compound & space group & system & method & remark & result \\
\hline
LaIr$_{4}$Ge$_{6}$ (001) surface & I$\bar{4}$2m & 13.4 Å film & optB88-vdW & - & average DOS within approximately ±0.2 eV of the Fermi level 0.494 states/eV per atom \\
Hf$_{2}$TaS$_{4}$Se$_{2}$ & P3m1 & neutral Ta$_{\mathrm{Hf}}$ defect (next to 6 S), 36-atom cell, from the pure elements & hybrid DFT (HSE06) & doubtful: it includes the strain energy of another functional's geometry & formation enthalpy 2.2 eV \\
TiAgCuAl & P4mm & - & PET-OMAD-S (machine-learned potential) & - & volume 15 A^3/atom \\
AcCN$_{2}$F (010) surface & P2$_{1}$/m & 10.3 Å film & r2SCAN+SOC & - & conduction band minimum below the vacuum level 0.8 eV \\
NiCu$_{2}$Si & I$\bar{4}$m2 & - & r2SCAN+rVV10 & - & E$_{form}$ -0.2 eV per atom \\
Y$_{3}$RhIn$_{2}$Al$_{3}$ (10$\bar{1}$0) surface & P$\bar{6}$2m & 12.3 Å film & r2SCAN+SOC & - & specific surface energy 1.2 J m-2 \\
indium gallium aluminum phosphide InGaAl2P4 & I-4 & neutral indium self-interstitial, 32-atom supercell, elemental reference states & PET-OMat-S (machine-learned potential) & - & formation enthalpy 4.1 eV \\
NbNiAs & - & (100) thin film, about 9 Å thick & DFT (LDA) & - & average DOS within approximately ±0.2 eV of the Fermi level 0.718 states/eV per atom \\
Cs$_{3}$K$_{3}$Te$_{2}$SSe$_{3}$ & R3 & - & DFT (r2SCAN) & - & E$_{form}$ -1.1 eV per atom \\
Y2NiIn & P4/mmm & - & DFT (PBEsol) & - & second-order elastic constant C$_{33}$ 98.16 GPa; second-order elastic constant C$_{44}$ 37.55 GPa; Poisson's ratio (Voigt–Reuss–Hill average) 0.307; longitudinal sound velocity v$_{l}$ (polycrystalline) 4.188 km s⁻¹; aggregate shear-wave velocity V$_{S}$ 2.210 km s⁻¹; Θ$_{D}$ (elastic) 262.0 K \\
MgHfSn$_{2}$ (10$\bar{1}$0) surface & R$\bar{3}$m & 4.8 Å film & hybrid DFT (HSE06) & - & work function Φ 4.2 eV \\
MgTiZn$_{2}$ & Fm$\bar{3}$m & - & PET-MAD-S 1.6 (machine-learned potential) & - & wavenumber of the lowest-lying optical phonon at the Brillouin zone centre (negative if imaginary) 125.3 cm^-1 \\
Tl$_{2}$GeF$_{6}$ (11$\bar{2}$0) surface & P$\bar{3}$m1 & 8.7 Å film & hybrid DFT (HSE06) & - & E$_{vac}$ − E$_{VBM}$ 8.5 eV \\
gamma2-Mn5Al8 & R3m & Si substituting for Mn (next to 6 Al and 6 Mn), 1 in 10 & hybrid DFT (HSE06) & - & average DOS within approximately ±0.4 eV of the Fermi level 0.360 states/eV per atom; spin polarisation near the Fermi level -19.10 %; net μ$_{spin}$ per cell 31.27 Bohr magnetons; max. atomic spin moment m$_{s}$ 4.045 Bohr magnetons \\
Zr$_{4}$PtGa & I422 & - & r2SCAN+SOC & doubtful: it includes the strain energy of another functional's geometry & E$_{form}$ -0.7 eV per atom \\
Ba$_{2}$CdB$_{2}$O$_{6}$ (100) surface & C2/m & 12.7 Å film & HSE03 & - & E$_{vac}$ − E$_{VBM}$ 4.9 eV \\